According to r2SCAN, a (210)-oriented surface of Sc2Rh5ZnB2 [P4/mbm, No. 127] (Sc-terminated, with Rh (out of Rh3Zn) and Sc beneath) has a work function of 4.22 eV.
At the HSE06 level, a (100)-oriented surface of Co2SiO4 [Pnma, No. 62] (Co-terminated, with 2 O beneath, from the bulk band edges) shows an ionization potential of 5.95 eV.
At the r2SCAN level, a (011)-oriented surface of Na2CrO4·4H2O [P21/c, No. 14] (H-terminated, with H and Na2O3 beneath, from the bulk band edges) shows an ionization potential of 6.99 eV.
At the HSE06 level, a pair made of an arsenic dopant on a tellurium site and a vacant cadmium site in CdTe (remark: the host may rearrange around As_Te–v_Cd(-1); As_Te–v_Cd can rearrange into a lower defect) shows a binding energy (positive if they attract) (Fermi level at mid-gap) of -0.01 eV.
At the r2SCAN with HSE06 band edges level, a vacant oxygen site in Li6Ho(BO3)3 [P21/c, No. 14] (site 4e at 0.41 0.55 0.32, in the growth that favours it most) shows a formation energy with Fermi level at valence band top (charge +2) of -4.51 eV, a formation energy with Fermi level at valence band top (charge +1) of -1.49 eV, a formation energy with Fermi level at valence band top (charge 0) of 1.89 eV, a formation energy with Fermi level at valence band top (charge -1) of 8.01 eV and a formation energy with Fermi level at valence band top (charge -2) of 14.59 eV.
At the r2SCAN level, the (001) surface of Cu2Ga2Se3S [C2] (ending in Cu over Se, from the bulk band edges) shows an ionization potential of 5.02 eV.
According to r2SCAN+rVV10, Mg2Sn2As3P [C2] has a nearest neighbours (Sn–P) of 2.53 Å, a nearest neighbours (Mg–P) of 2.54 Å and a nearest neighbours (Sn–As) of 2.60 Å.
At the r2SCAN with HSE06 band edges level, an iron dopant on a gallium site in GaN (in the growth that favours it most) shows a formation energy with Fermi level in mid gap of 1.43 eV.
At the r2SCAN with HSE06 band edges level, an antimony dopant on a germanium site in chalcopyrite BeGeP2 (in the growth that favours it most) (remark: further charges may be stable) shows a formation energy with Fermi level at valence band top (charge +1) of 0.43 eV and a formation energy with Fermi level at valence band top (charge 0) of 1.82 eV.
According to HSE06, a (110)-oriented surface of Cu3In3SiSe8 [P-4, No. 81] (terminated by 2 Se, with CuInSi beneath, from the bulk band edges) has an electron affinity of 4.41 eV.
At the r2SCAN+rVV10 with HSE06 band edges level, a rubidium-on-palladium antisite defect in Rb2Pd3Se4 [Fddd, No. 70] (site 8a at 0.12 0.12 0.12, in the growth that favours it most) shows a formation energy with Fermi level at valence band top (charge +1) of 3.15 eV, a formation energy with Fermi level at valence band top (charge 0) of 2.65 eV and a formation energy with Fermi level at valence band top (charge -1) of 3.32 eV.
At the r2SCAN level, a dilute solid solution of iridium in ordered Sn0.125Ge0.875 [P-43m, No. 215] (remark: it replaces Sn; with a chemical potential of 0.0 eV for the replaced atom) shows a heat of solution from its element of 0.56 eV.